First-principles data

crystal, system, functional, remark, result
H diffusion into the Ir(111) surface, "the most weakly bound atom of an adsorbed layer of 15.5 H atoms/nm² (9 per cell), with the others left on the surface, from its most stable site on the surface to that up to 2.15 Å deep, no tunneling", BEEF-vdW + harmonic transition-state theory on rescaled rev-vdW-DF2 geometries and vibrations, "not checked against measurements; a lower route may have been missed; rough, as the saddle is mainly a motion of other atoms", log₁₀[k(200 °C)/s⁻¹] 2.3; log₁₀[k(300 °C)/s⁻¹] 4.2; log₁₀[k(400 °C)/s⁻¹] 5.6
gas-phase reaction AlHCl2 → AlCl + HCl, -, transition-state theory on ωB97M(2)//PBE0-D3(BJ) with Lindemann falloff, the same calculation in ωB97M-V missed its lab check on main-group rates, "common logarithm of the gas-phase rate coefficient in s⁻¹ at 300 °C, N2 pressure 100 Pa -14.8"
N diffusion into the Mo(111) surface, "1.9 × 10¹⁴ N atoms/cm², from the preferred adsorption site to the preferred site up to 2.15 Å below the surface", rev-vdW-DF2 + harmonic transition-state theory, -, log₁₀[k(200 °C)/s⁻¹] -19.1; log₁₀[k(300 °C)/s⁻¹] -13.6; log₁₀[k(400 °C)/s⁻¹] -9.6
amorphous HfSiO4, "reaction Si-O + H2O → Si-OH + H-O of one molecule with one Si-O bond, at one 1.68 Å bond picked for a low product, with the attacked Si bonded to 4 O, and the leaving O to 2 Si at an angle of 130° to the bond", transition-state theory on r²SCAN+rVV10, "not checked against measurements; a learned potential made the glass; other bonds change too; the search is unsure in glasses with a metal; includes the molecule's move from another atom, where it may react more easily; no tunnelling or back reaction", "log10 rate coefficient (s⁻¹, molecule already at the bond, 400 °C) -10.2; log10 rate coefficient (s⁻¹, molecule already at the bond, 900 °C) -0.5"
a-CaMgSi2O6, "reaction Si-O + H2O → Si-OH + H-O of one molecule with one Si-O bond, one typical bond, r(Si–O) = 1.68 Å, CN(attacked Si) = 4 O, CN(leaving O) = 2 Si + 1 Ca, θ at O = 89°, 124° relative to the bond", transition-state theory on r²SCAN+rVV10, "not checked against measurements; a learned potential made the glass; other bonds change too; may be several orders of magnitude too high; the search is unsure in glasses with a metal; includes the molecule's move from another atom, where it may react more easily; no tunnelling or back reaction", "log10 rate coefficient (s⁻¹, molecule already at the bond, 25 °C) -1.6"
gas-phase reaction Al(C2H5)2(CH3O) → AlH(C2H5)2 + HCHO, -, transition-state theory on CCSD(T)//PBE0-D3(BJ) with Lindemann falloff, the same calculation in ωB97M-V missed its lab check on main-group rates; the saddle lies below the separated products, "common logarithm of the gas-phase rate coefficient in s⁻¹ at 300 °C, N2 pressure 100 Pa -4.5"
inward diffusion of H at the Al/Ir-terminated IrAl(110) surface, "2.0 H atoms/nm², from its most stable site up to 2.15 Å deep to that 2.15 to 4.3 Å deep, no tunneling", rev-vdW-DF2 + harmonic transition-state theory, not checked against measurements, log₁₀[k(200 °C)/s⁻¹] 4.3; log₁₀[k(300 °C)/s⁻¹] 5.9; log₁₀[k(400 °C)/s⁻¹] 7.0
amorphous AlN, "reaction Al-N + NH3 → Al-NH2 + H-N of one molecule with one Al-N bond, at one 1.84 Å bond picked as typical, with the attacked Al bonded to 4 N, and the leaving N to 4 Al at angles of 85°, 126° and 129° to the bond", transition-state theory on r²SCAN+rVV10, not checked against measurements; a learned potential made the glass; other bonds change too; may be several orders of magnitude too high; the search is unsure in glasses with a metal; the attacked bond doesn't fully break; no tunnelling or back reaction, "log10 rate coefficient (s⁻¹, molecule already at the bond, 25 °C) 2.7"
hydrogenated a-SiCN containing 39 atom % H (Si36N22C28H54 supercell), "reaction Si-N + HF → Si-F + H-N of one molecule with one Si-N bond, at one representative 1.72 Å Si–N bond, attacked Si coordinated by 3 N and 1 C, leaving N by 1 H and 2 Si at 118° and 128° to that bond", transition-state theory on r²SCAN+rVV10, "not checked against measurements; the glass is a bond-switching model; other bonds change too; may be several orders of magnitude too high; the highest of 3 saddles; rough, as the saddle's unstable mode wasn't resolved; a higher saddle may lie on the way; no tunnelling or back reaction", "log10 rate coefficient (s⁻¹, molecule already at the bond, 25 °C) -6.9; lg r at 25 °C (reaction frequency r per bond in s⁻¹, gas uptake equilibrated at 1 bar) -7.4"
B migration toward the interior of θ-CuAl2 at its Al-terminated (001) surface, "1.4 × 10¹⁴ B atoms/cm², from the preferred adsorption site to the preferred site up to 2.15 Å below the surface", BEEF-vdW + harmonic transition-state theory on rescaled rev-vdW-DF2 geometries and vibrations, not checked against measurements, log₁₀[k(200 °C)/s⁻¹] 2.2; log₁₀[k(300 °C)/s⁻¹] 4.1; log₁₀[k(400 °C)/s⁻¹] 5.4
outward migration of carbon at Ta(110), "C_sub → C_ads at 1.6 atoms nm⁻², minimum-energy sites, subsurface site taken within the first 2.15 Å", r²SCAN+rVV10 + harmonic transition-state theory on rescaled rev-vdW-DF2 geometries and vibrations, -, log₁₀[k(200 °C)/s⁻¹] -0.4; log₁₀[k(300 °C)/s⁻¹] 2.0; log₁₀[k(400 °C)/s⁻¹] 3.7
gas-phase reaction Al(CH2CHCH2)I2 → AlHI2 + CH2CCH2, -, transition-state theory on ωB97M-V//PBE0-D3(BJ) with Lindemann falloff, this method missed its lab check on main-group rates, "common logarithm of the gas-phase rate coefficient in s⁻¹ at 300 °C, N2 pressure 100 Pa -4.1"